Simulation summary

compound & space group & system & functional & work function [eV] \\
\hline
RuNiY$_{2}$ & P4/mmm, #123 & (100) slab, terminated by NiRu over 2 Y & r²SCAN & 4.31 \\